First-principles data

AgCd₂F₉Rb₃ [No. 164]; DFT-r2SCAN; mean Bader basin volume (Rb): 25.5 Å³; mean Bader basin volume (Ag): 14.6 Å³; mean Bader basin volume (Cd): 13.6 Å³; mean Bader basin volume (F): 15.3 Å³
C₈H₈N₈S₂Zn [No. 2]; r²SCAN+rVV10; mean Bader basin volume (Zn): 11.5 Å³; mean Bader basin volume (C): 9.1 Å³; mean Bader basin volume (N): 15.2 Å³; mean Bader basin volume (H): 5.7 Å³; mean Bader basin volume (S): 30.8 Å³
Pt₂RhSc₄Zn [No. 166]; DFT-r2SCAN; mean Bader basin volume (Sc): 10.5 Å³; mean Bader basin volume (Rh): 23.2 Å³; mean Bader basin volume (Pt): 28.0 Å³; mean Bader basin volume (Zn): 19.4 Å³
Ga₄La₃Ru₂ [No. 12]; DFT-r2SCAN; mean Bader basin volume (La): 23.2 Å³; mean Bader basin volume (Ru): 22.2 Å³; mean Bader basin volume (Ga): 21.6 Å³
Ba₂Cd₃In [No. 8]; DFT-r2SCAN; mean Bader basin volume (Ba): 30.6 Å³; mean Bader basin volume (Cd): 32.5 Å³; mean Bader basin volume (In): 35.4 Å³
Ni₁₀SrZr [No. 47]; DFT-r2SCAN; mean Bader basin volume (Sr): 16.0 Å³; mean Bader basin volume (Zr): 13.6 Å³; mean Bader basin volume (Ni): 13.0 Å³
Tb2Te3 [Fddd]; r²SCAN+rVV10; mean Bader basin volume (Tb): 18.1 Å³; mean Bader basin volume (Te): 45.6 Å³
Ag₃Br₆Rb [No. 1]; r²SCAN+rVV10; mean Bader basin volume (Rb): 28.3 Å³; mean Bader basin volume (Ag): 19.8 Å³; mean Bader basin volume (Br): 34.2 Å³
ZnAl2Se2S2 [C2]; DFT-r2SCAN; mean Bader basin volume (Zn): 14.0 Å³; mean Bader basin volume (Al): 5.7 Å³; mean Bader basin volume (Se): 34.7 Å³; mean Bader basin volume (S): 31.4 Å³
LaGa2Ge2 [I4/mmm]; DFT-r2SCAN; mean Bader basin volume (La): 23.2 Å³; mean Bader basin volume (Ga): 18.4 Å³; mean Bader basin volume (Ge): 23.0 Å³
Ge₂P₂Se₆ [No. 7]; r²SCAN+rVV10; mean Bader basin volume (Ge): 21.3 Å³; mean Bader basin volume (P): 14.7 Å³; mean Bader basin volume (Se): 30.5 Å³
CuInSn₂ [No. 160]; DFT-r2SCAN; mean Bader basin volume (Cu): 16.4 Å³; mean Bader basin volume (In): 27.9 Å³; mean Bader basin volume (Sn): 26.5 Å³
ditungsten pentoxide [No. 65]; r²SCAN+U; mean Bader basin volume (W): 10.1 Å³; mean Bader basin volume (O): 14.1 Å³
Br₆PuY [No. 5]; r²SCAN+rVV10; mean Bader basin volume (Y): 14.7 Å³; mean Bader basin volume (Pu): 21.2 Å³; mean Bader basin volume (Br): 40.5 Å³
CaGe₂In₂ [No. 164]; DFT-r2SCAN; mean Bader basin volume (Ca): 15.0 Å³; mean Bader basin volume (In): 24.4 Å³; mean Bader basin volume (Ge): 30.7 Å³
Bi₂Cs₃LaS₆ [No. 12]; r²SCAN+rVV10; mean Bader basin volume (Cs): 36.5 Å³; mean Bader basin volume (La): 21.6 Å³; mean Bader basin volume (Bi): 22.6 Å³; mean Bader basin volume (S): 32.3 Å³
Cl₂NdO₂Pr [No. 99]; DFT-r2SCAN; mean Bader basin volume (Pr): 17.7 Å³; mean Bader basin volume (Nd): 17.2 Å³; mean Bader basin volume (O): 12.9 Å³; mean Bader basin volume (Cl): 26.2 Å³
CH₃NH₃AsO₂·H₂O [No. 4]; r²SCAN+rVV10; mean Bader basin volume (C): 10.4 Å³; mean Bader basin volume (H): 3.8 Å³; mean Bader basin volume (As): 18.6 Å³; mean Bader basin volume (O): 17.4 Å³; mean Bader basin volume (N): 13.8 Å³
Ag2CuAlS4 [I-4]; DFT-r2SCAN; mean Bader basin volume (Ag): 20.6 Å³; mean Bader basin volume (Cu): 13.1 Å³; mean Bader basin volume (Al): 5.3 Å³; mean Bader basin volume (S): 26.2 Å³
K₂S₃Th [No. 12]; r²SCAN+rVV10; mean Bader basin volume (K): 21.3 Å³; mean Bader basin volume (Th): 21.3 Å³; mean Bader basin volume (S): 35.9 Å³
MoSb₄Zr [No. 8]; DFT-r2SCAN; mean Bader basin volume (Zr): 15.3 Å³; mean Bader basin volume (Mo): 17.3 Å³; mean Bader basin volume (Sb): 26.9 Å³
Se₄Te₂W₃ [No. 156]; r²SCAN+rVV10; mean Bader basin volume (W): 15.1 Å³; mean Bader basin volume (Te): 29.6 Å³; mean Bader basin volume (Se): 25.4 Å³
Nb2Mo3 [P4/mmm]; DFT-r2SCAN; mean Bader basin volume (Nb): 14.9 Å³; mean Bader basin volume (Mo): 17.5 Å³
C₈H₂₀Cu₄N₂O₁₈P₄ [No. 2]; r²SCAN+rVV10; mean Bader basin volume (N): 12.2 Å³; mean Bader basin volume (H): 3.9 Å³; mean Bader basin volume (Cu): 10.5 Å³; mean Bader basin volume (C): 9.3 Å³; mean Bader basin volume (P): 3.4 Å³; mean Bader basin volume (O): 15.7 Å³